DFT results

1. an O vacancy near the interface of monoclinic HfO2(001) on amorphous SiO2, 0.2 Å into the monoclinic HfO2 from interface 1: hybrid DFT (HSE06) (remark: one site in one model; shallow levels aren't counted; the defect moves or rebonds away from this site) thermodynamically stable charge state at EF = E_VBM of monoclinic HfO2 2 e, stable charge state for a Fermi level at the conduction band bottom of monoclinic HfO2 -2 e